Computed values

crystal  space group  theory  volume [Å³ per atom]
orthorhombic Mn5Co6Ge  Immm  DFT-r2SCAN  11
La3BO3N2  Pnma  DFT-r2SCAN  14
monoclinic LiTl7Ti8W8O40F8  Cm  r2SCANh  15
TiTaRu2  Fm-3m  DFT-r2SCAN  15